Computed values

Compound & Symmetry & System & Functional & Remark & Result \\
\hline
SbTe4 & P4/mcc & - & PBEsol & doubtful & average DOS within approximately ±0.2 eV of the Fermi level 0.351 states/eV per atom \\
Au$_{4}$PbBi & F-43m & +1.6% biaxial strain in the (001) plane & PBEsol & - & average DOS within approximately ±0.2 eV of the Fermi level 0.362 states/eV per atom \\
InSb & Pmmn & - & LDA & - & average DOS within approximately ±0.2 eV of the Fermi level 0.615 states/eV per atom; mean carrier speed at the Fermi energy 8.064 10⁵ m/s \\
In4GaAsSb4 & R-3m & at 2 GPa & AM05 & doubtful & average DOS within approximately ±0.2 eV of the Fermi level 0.580 states/eV per atom \\
NiVS$_{4}$ & P-6m2 & - & PBE+D3(BJ) & - & average DOS within approximately ±0.2 eV of the Fermi level 0.596 states/eV per atom; near-E$_{F}$ spin polarization -34.96 %; largest atomic spin magnetic moment 0.414 Bohr magnetons \\
GeTaCSn & R3m & - & LDA & - & average DOS within approximately ±0.2 eV of the Fermi level 0.405 states/eV per atom; mean carrier speed at the Fermi energy 6.999 10⁵ m/s \\
AuCuIn & P6$_{3}$/mmc & - & LDA (VWN) & - & average DOS within approximately ±0.2 eV of the Fermi level 0.198 states/eV per atom \\
TiCoGe & P-62m & - & PBEsol & - & average DOS within approximately ±0.2 eV of the Fermi level 0.802 states/eV per atom; near-E$_{F}$ spin polarization 6.55 %; largest atomic spin magnetic moment 0.141 Bohr magnetons \\